Computed values

Sc2S in P4/nmm
functional: r²SCAN
volume per atom: 21 Å3/atom

LiMg3Hg in Cmcm
functional: r²SCAN
compression modulus: 45 GPa